Calculated properties

Q: What does r2SCAN meta-GGA give for O vacancy with 2 added H atoms near the monoclinic HfO2(001)/amorphous SiO2 interface (interface 1, 5.9 Å deep in the monoclinic HfO2) (remark: one site in one model; shallow levels aren't counted; the passivant doesn't stay bonded at the defect; its depth differs with its charge)?
A: The lowest-energy charge state with the Fermi level at the valence-band maximum of monoclinic HfO2 is 4 e and the stable charge state at E_F = E_CBM of monoclinic HfO2 is -2 e.